Ta$_5$Nb (space group Cmmm) | hybrid DFT (HSE06) | bulk modulus 201 GPa
La$_2$GaTe (space group Cmcm) | DFT-PBEsol | bulk modulus 56 GPa
BeCd2Se3 (space group P3m1) | PET-OMat-S (machine-learned potential) | bulk modulus 50 GPa
Au$_2$AgPd$_3$In$_2$ (space group C222) | DFT (r2SCAN) | bulk modulus 138 GPa
Ta$_2$WNbC$_2$ (space group Pm) | DFT-PBEsol | bulk modulus 276 GPa
Ta$_2$Nb$_2$W$_4$B$_3$C (space group Cm) | DFT-PBEsol | bulk modulus 263 GPa
Ti2V3Cu (space group R-3m) | DFT-PBEsol | bulk modulus 165 GPa
InAlS$_3$ (space group Cmc2$_1$) | SevenNet-l3i5+D3(BJ) (machine-learned potential) | bulk modulus 39 GPa